Simulation summary

compound & case & functional & remark & result \\
\hline
Si vacancy with added 2 H near the interface of HfO2/SiO2 on Si(001) & 3.0 Å into the silicon from its upper (001) interface with SiO$_{2}$ (interface 1) & HSE & one site in one model & net spin polarization N↑ − N↓ in charge state +1 1 Bohr magnetons; Hirshfeld spin moment of the Si atom carrying the most spin, charge state +1 0.36 Bohr magnetons \\
H$_{3}$PO$_{4}$-mediated Si–O bond scission in the SiO$_{2}$ model cluster Si(OH)$_{2}$F-OSi(OH)$_{3}$ in water & 6 extra explicit H2O, [etchant] = 1 M, associative pathway & r2SCAN-D4/SMD//B3LYP-D4 & this method missed its lab check; the change with temperature is unreliable & per-bond log10 TST rate (rate in s⁻¹) for 1 M etchant at T = 80 °C 3.7; per-bond log10 TST rate (rate in s⁻¹) for 1 M etchant at T = 160 °C 3.1 \\